Calculated properties

Pt2NiCd [C2/m] by LDA (VWN) -> density of electronic states g(E) within roughly 0.2 eV on either side of the Fermi level 0.951 states/eV per atom, avg. Fermi velocity v$_{F}$ 3.430 10⁵ m/s
Ti$_{3}$Sn$_{2}$Sb$_{2}$ [#12] by PBE+SOC -> density of electronic states g(E) within roughly 0.2 eV on either side of the Fermi level 0.843 states/eV per atom